Computed values

Tl3Co(NO2)6 (Fm-3) | r2SCAN+U shifted to the HSE06 gap | long-wavelength refractive index 2.02 | ε∞ 4.10 | real part of the complex refractive index at 589 nm 2.14 | constringence 10 | direct absorption onset at α = 1 μm⁻¹ 3.08 eV | calculated E_onset − Eg 0.17 eV